Q: What does r²SCAN give for CuSi35C36 (No. 156)?
A: The maximum atomic magnetic moment μ_max is 0.55 μ_B, the μ_0M_s is 0.00 T and the energy advantage of parallel spin alignment over the best alternative arrangement is -106 meV per magnetic atom.